We ran r²SCAN on the (170) surface of NbTcB3 (space group Cmcm) and found that its surface energy is 2.53 J m⁻².
We ran r²SCAN on ZnAl2GeAs4 (space group I-42m) and found that its ΔE_f is -0.42 eV/atom.
When Cu2BeSiSe4 (space group Pc) is calculated with r²SCAN, the ΔE_f is -0.51 eV/atom.
We ran Boltzmann transport at a constant relaxation time (r²SCAN's bands fitted to HSE06's, with spin-orbit coupling) on SrO2 (space group Cmce) (temperature: 600, bands: hse06, doping: 21) and found that its CRTA Seebeck coefficient α at an n-type doping level of 10²¹ cm⁻³ and 600 K is -246 μV/K, its conductivity mass for n-type doping of 10²¹ cm⁻³ at 600 K is 1.27 m_0, its complexity factor N_v*K* for n-type doping of 10²¹ carriers/cm³ at 600 K is 13.2, its power factor S²σ at optimal electron doping at 600 K for a relaxation time of 10 fs is 134.5 μW/(cm K²), its n-type PF_max (best axis, 600 K, τ = 10 fs) is 368.2 μW/(cm K²) and its n-type PF_best/PF_worst at 600 K and the optimal doping for the best axis is 30.8.
We ran r²SCAN on SmGaSb2 (space group C222_1) and found that its ΔE_f is -0.75 eV/atom.
We ran HSE06 on nitrosyl hexafluorophosphate ((NO)(PF6)) (space group Pc) and found that its computed bandgap is 4.67 eV.
We ran r²SCAN on LaRh3O6 (space group C2/m) (temperature: 300) and found that its phonon thermal conductivity κ_ph in the direction where it is highest, from the Boltzmann equation with r2SCAN at 300 K is 32.32 W/(m·K), its isotopically pure average lattice thermal conductivity at 300 K (r2SCAN, BTE) is 20.70 W/(m·K), its four-phonon (4ph) share of scattering among the phonons responsible for heat transport at 300 K from the Peierls–Boltzmann equation in r2SCAN is 3.7 %, its MFP below which phonons contribute 50% of κ_lat at 300 K (r²SCAN, BTE) is 30.4 nm, its r2SCAN phonon thermal conductivity in the a direction at 300 K from Boltzmann transport theory is 32.31 W/(m·K) and its phonon thermal conductivity along b at 300 K from r²SCAN Boltzmann transport calculations is 22.89 W/(m·K).
We ran r²SCAN on YAgGeTe3 (space group R3m) and found that its volume is 30.9 Å³/atom.
When CaBeSi (space group P63/mmc) is calculated with r²SCAN+rVV10, the volume is 18.9 Å³/atom.
We ran r²SCAN+rVV10 on zinc-blende lithium fluoride (space group F-43m) and found that its computed bandgap is 8.63 eV. When LiF (Fm-3m) is measured, the band gap is 13.7 eV (single crystal, optical absorption).
When Fe4RuSi5 (space group R-3m) is calculated with PBEsol, the incompressibility is 261 GPa.
We ran r²SCAN with independent particles and HSE06's gap, where absorption reaches 1 per μm on In2GaSiS3 (space group P-3m1) and found that its threshold energy hν for an absorption coefficient of 1 per micron is 1.76 eV.
When Ru3OsGa4Al4 (space group P3_212) is calculated with r²SCAN, the crystal density is 8.80 g/cc, the formation energy ΔE_cp relative to the most competing phases is 21 meV atom⁻¹ and the atomization energy per atom is 4.95 eV/atom.
When KMn2HTe2 (space group P4/mmm) is calculated with r²SCAN+rVV10, the rigidity modulus is 21 GPa and the elastic modulus is 52 GPa.
When Au2InGa3 (space group P-4m2) is calculated with G0W0 from r²SCAN, the G0W0 quasiparticle lifetime of electrons 2 eV above the Fermi level is 14.4 fs, the hot-electron inelastic mean free path at 2 eV calculated with G0W0 is 13.4 nm, the hot-electron inelastic mean free path at 5 eV calculated with G0W0 is 3.4 nm, the G0W0 hole lifetime at 2 eV is 9.4 fs and the G0W0 hole inelastic mean free path at 2 eV is 10.0 nm.
When Li2HfAs2 (space group P-3m1) is calculated with r²SCAN+rVV10, the volume is 18.1 Å³/atom.
When MgNb4Se8 (space group F-43m) (temperature: 600, bands: hse06, carriers: holes, doping: 19) is calculated with strained cells' stresses (r²SCAN), the longitudinal elastic stiffness given to AMSET is 116 GPa.
When scheelite-type sodium rhenate(VII) is calculated with HSEsol, the volume is 13.7 Å³/atom.
We ran HSE06 on VCr2C2 (space group Cmcm) and found that its computed bandgap is 0.00 eV.
We ran r²SCAN on tricalcium dinitride (Ca3N2) (space group C2/m) and found that its ΔE_f is -0.91 eV/atom. In the lab, Ca3N2 (hexagonal) shows a formation enthalpy of -432 kJ/mol.
When GeSiS3 (space group P21/c) is calculated with HSE06, the computed direct band gap is 2.89 eV and the computed band gap with SOC is 2.88 eV.
We ran r²SCAN on Zn4Sn3TaN8 (space group Cm) (wavelength: 633, thickness: 10) and found that its ΔR between polarizations at 633 nm is 3 points.
We ran r²SCAN+rVV10 on Cu6Mn13Al5Te24 (space group C222) and found that its volume is 28.9 Å³/atom.
We ran r²SCAN+U on CuPtCrO4 (space group P4122) and found that its incompressibility is 172 GPa.